Calculated properties

Within RPBE//rev-vdW-DF2, the reaction Al(CH3CH(CH2)CH3)(Me-amd)* → Al(Me-amd)* + CH3CH(CH2)CH3* on Al/Ir-terminated IrAl(110) (Me-amd: N,N'-dimethylacetamidinate) (remark: this method puts whole depositions too far uphill) is found to have an energy of reaction with all species adsorbed separately of -0.62 eV.